{"compound": "Ga6N3P2As", "space_group": "C222", "system": "Si substituting for P, 1 in 4", "method": "r2SCAN", "total spin moment ms of the cell [Bohr magnetons]": 0.925, "highest spin magnetic moment among all atomic sites [Bohr magnetons]": 0.177}
{"compound": "Fr2MoOCl5", "space_group": "I4mm, tetragonal", "system": "neutral O vacancy, 36 atoms per supercell", "method": "r2SCAN", "total spin moment ms of the cell [Bohr magnetons]": 6, "highest spin magnetic moment among all atomic sites [Bohr magnetons]": 2.138}
{"compound": "ScAgCr2O8", "space_group": "I-4m2", "system": "V substituting for Cr (site 2 of 2), 1 in 6", "method": "PBEsol+U", "total spin moment ms of the cell [Bohr magnetons]": 0.997, "highest spin magnetic moment among all atomic sites [Bohr magnetons]": 0.243}
{"compound": "LiLa2FeO6", "space_group": "R-3", "system": "Si substituting for Li, 1 in 4", "method": "PBEsol", "remark": "not the ground state", "total spin moment ms of the cell [Bohr magnetons]": 14.97, "highest spin magnetic moment among all atomic sites [Bohr magnetons]": 2.957}